Calculated properties

- amorphous HfO2 with a surface fluorine density of 6.7 nm⁻², N atom (bonded to 2 C and Hf; one of 2 alike) of intact adsorbed Hf(NMe2)4, at a coverage of 0.84/nm²: PBEsol ΔSCF on r²SCAN+rVV10 geometries (remark: not checked against measurements; one small patch, and a learned potential made the glass; the surface is metastable, as it has a lower form) N 1s BE shift from N attached to 2 C and one Hf in TDMAHf vapor 0.77 eV
- rock-salt MgO, complex formed by gallium on the magnesium site and nitrogen on the oxygen site, charge 0, atom: N with 1 Ga at 1.92 Å and 5 Mg at 2.09 to 2.13 Å, part of the defect: HSE06 ΔSCF on r²SCAN geometries (remark: such values missed their lab check) N 1s binding energy minus that of nitrogen substituting for oxygen in charge state -1 1.37 eV
- β-Si3N4(0001) with 6.0 NH2 and 6.0 NH per nm², N atom (in C4H13N2Si; bonded to H, C and Si; donating an H bond to N) of the adsorbed product of the step N-SiH2(NHtBu)* + NH2 → N-SiH(NH2)(NHtBu)* + H (earlier: SiH2(NHtBu)2 binds at N-H and loses NHtBu as tBuNH2), coverage 0.67 per nm²: r²SCAN ΔSCF on r²SCAN+rVV10 geometries (remark: not checked against measurements; the product may have lower forms) core-level N 1s binding-energy shift (relative to N bonded to H, C and Si in gaseous SiH2(NHtBu)2) -1.60 eV, initial-state part of the N 1s shift (relative to N bonded to H, C and Si in gaseous SiH2(NHtBu)2) -0.61 eV, final-state (screening) part of the N 1s shift (relative to N bonded to H, C and Si in gaseous SiH2(NHtBu)2) -0.99 eV
- bare cubic TaN(100), distorted, N atom (bonded to 2 C and Hf, and to Ta of the surface; N-C 1.47 to 1.49 Å, N-Hf 2.28 Å, N-surface Ta 2.32 Å; one of 2 alike) of intact adsorbed Hf(NEtMe)4, coverage 0.65 per nm²: RPBE ΔSCF on r²SCAN+rVV10 geometries (remark: not checked against measurements; the thin slab distorts; the surface is metastable, as it has a lower form; the slab is probably too thin, so it may be 0.4 eV off; the hole is probably overscreened in this small cell) core-level N 1s binding-energy shift (relative to N bonded to 2 C and Hf in gaseous Hf(NEtMe)4, after adding the adsorbate-free surface's work function) -0.36 eV
- bare Pd(111) surface, N atom (bonded to 2 C and Hf; one of 2 alike) of intact adsorbed Hf(NMe2)4, at a coverage of 0.95/nm²: RPBE ΔSCF on r²SCAN+rVV10 geometries (remark: not checked against measurements) N 1s core-level shift relative to N bonded to 2 C and Hf in gas-phase Hf(NMe2)4 (adsorbate-free surface's work function added) -0.30 eV
- bare, unpassivated (110) GaAs, N atom (in NH2; bonded to 2 H, and to Ga of the surface) of the adsorbed product of the step NH3 → NH2* + H* (NH3 dissociates at a bond to H), at a coverage of 0.74/nm²: HSE06 ΔSCF on r²SCAN+rVV10 geometries (remark: not checked against measurements; the product may have lower forms) XPS chemical shift of N 1s vs. N bonded to 3 H in NH3(g) -3.70 eV
- OH-terminated anatase TiO2(001) (4.7 terminal OH nm⁻²), N atom (bonded to 2 H and C, and to Ti of the surface) of intact adsorbed BuNH2, at a coverage of 0.78/nm²: HSE06 ΔSCF on r²SCAN+rVV10 geometries (remark: not checked against measurements; the real surface's full reconstruction is left out; at best metastable, as a reacted form is lower) core-level N 1s binding-energy shift (relative to N bonded to 2 H and C in gaseous BuNH2) 0.63 eV
- GaN capped with Si3N4 on its polar surfaces, N atom (bonded to 1 H at 1.02 Å and 3 Ga at 1.92 to 1.95 Å; 3.2 Å from the defect's centre; 1.0 Å into the GaN from the interface at the N face (000-1) of GaN) at a Si dangling bond (backed by three N) with added OH (charge 0; 1.4 Å into the amorphous Si3N4 from the interface at the N face (000-1) of GaN) in a stack: r²SCAN ΔSCF on HSE06 geometries (remark: atoms' shifts narrowly missed their lab check; one small model of the interface) N 1s binding energy shift referenced to the average in the interior of defect-free GaN 0.76 eV
- orthorhombic Hf0.5Zr0.5O2 between TiN(111) electrodes with 5.6 more O per nm², N atom (bonded to 1 Si at 1.86 Å and 5 Ti at 2.10 to 2.45 Å; bonded to the added Si; 0.9 Å into the electrode from the electrode's outer plane that the polarization points towards) at Si on Ti's site (in the electrode's outer plane that the polarization points towards) in a stack: PBEsol ΔSCF on r²SCAN geometries (remark: atoms' shifts narrowly missed their lab check; one small model of the interface; the oxide has a head-to-head domain wall) defect-induced shift in the N 1s binding energy of the same atom -0.15 eV, N 1s ΔBE, initial-state part (with defect minus without, same atom) -0.22 eV, screening part of the defect-induced N 1s core-level shift (same atom, with vs. without the defect) 0.07 eV
- Si(100)-(2×1) with the dangling bond of every dimer atom saturated by one H, N atom (in a molecule with no bond to the surface; bonded to 2 C and Ta; N-C 1.44 to 1.45 Å, N-Ta 2.04 Å; one of 4 alike) of intact adsorbed Ta(NMe2)5, at a coverage of 0.85/nm²: HSE06 ΔSCF on r²SCAN+rVV10 geometries (remark: not checked against measurements) core-level N 1s binding-energy shift relative to N bonded to 2 C and Ta in gaseous Ta(NMe2)5, a mean over 4 such atoms -0.87 eV
- dehydrated a-SiO2 surface carrying free OH groups (1.4 per nm²) alongside strained, exposed Si atoms, N atom (bonded to 2 C and Si; one of 2 alike) of intact adsorbed SiH(NMe2)3, at a coverage of 0.69/nm²: HSE06 ΔSCF on r²SCAN+rVV10 geometries (remark: not checked against measurements; one small patch, and a learned potential made the glass; the surface is metastable, as it has a lower form; at best metastable, as a reacted form is lower) ΔEB(N 1s) relative to gas-phase 3DMAS (N bound to 2 C and Si) 1.00 eV
- pristine (010) facet of β-phase Ga2O3, N atom (in C6H16NSi; bonded to 2 C and Si, and to Ga of the surface) of reacted SiH3(NiPr2) (split into C6H16NSi (on Ga and O) and H (on Ga)), at a coverage of 0.73/nm²: PBEsol ΔSCF on r²SCAN+rVV10 geometries (remark: not checked against measurements; the surface is metastable, as it has a lower form; other products may be lower) N 1s XPS chemical shift vs. the N atom bonded to 2 C and Si in the free SiH3(NiPr2) molecule 0.83 eV